First-principles data

At the HSE06+SOC level, electrons as charge carriers in Cd₄SeS₃ (R3m) shows a Seebeck coefficient (1e+18 cm⁻³ doping, 300 K) of -258 μV/K, a Seebeck coefficient (1e+19 cm⁻³ doping, 300 K) of -97 μV/K and a Seebeck coefficient (1e+20 cm⁻³ doping, 300 K) of -25 μV/K.